First-principles data

PET-OMat-S (machine-learned potential) run on CuMnSe2 [No. 156] finished: B0 = 59 GPa
EAM (force field) run on Pd3Cu [Pmmm] finished: B0 = 179 GPa
DFT (PBEsol) run on B2 AlCo [No. 221] finished: B0 = 194 GPa [lab value: bulk modulus 162 GPa (CsCl type)]
r2SCAN meta-GGA run on GeSi7 [No. 6], constrained to the SnSi7 lattice finished: B0 = 71 GPa
GFN1-xTB (tight binding) run on N8Si5Zr [No. 82] (remark: doubtful: the cell is unstable against strain in DFT) finished: B0 = 194 GPa
DFT-LDA run on BrIN2Ti2 [No. 25] finished: B0 = 62 GPa
DFT (PBE) run on fluorite-type CoSi2 [Fm-3m] finished: B0 = 179 GPa [lab value: CoSi2 (Fm-3m): bulk modulus 158 GPa (298 K, 660 A film on Si(100), from fitted C11 and C12, Brillouin scattering)]
r2SCAN meta-GGA run on ThPt3 [Pm-3m] finished: B0 = 188 GPa
SevenNet-l3i5 (machine-learned potential) run on GaLiS4V [No. 74] finished: B0 = 58 GPa
MACE-MPA-0 (machine-learned potential) run on TaZrSi2 [Pmc21] finished: B0 = 173 GPa
DFT (PBEsol) run on Fe [No. 225] (remark: doubtful) finished: B0 = 320 GPa [lab value: Fe (Im-3m): bulk modulus 170 GPa (293 K)]
DFT (PBEsol) run on CdAl7 [P4/mmm] finished: B0 = 75 GPa
WC run on ferroelectric LiNbO3 [R3c] finished: B0 = 115 GPa [lab value: bulk modulus 115.4 GPa (single crystal, 298 K, constant E, Reuss value from measured single-crystal elastic constants)]
SevenNet-0 (machine-learned potential) run on GeNb2O6 [No. 164] finished: B0 = 162 GPa
rSCAN run on cubic AlSb finished: B0 = 56 GPa [lab value: bulk modulus 58.17 GPa]
PET-OMAD-S (machine-learned potential) run on Rh [Fm-3m] finished: B0 = 275 GPa [lab value: bulk modulus 270.4 GPa (298 K, isothermal)]